Calculated properties

| Crystal | Symmetry | Case | Functional | Ionization potential (IP) [eV] |
|---|---|---|---|---|
| rhombohedral In2Te3 (diindium tritelluride) | R-3c, #167 | (0001) surface, 6.7-Å-thick slab | GGA-PBEsol | 5.19 |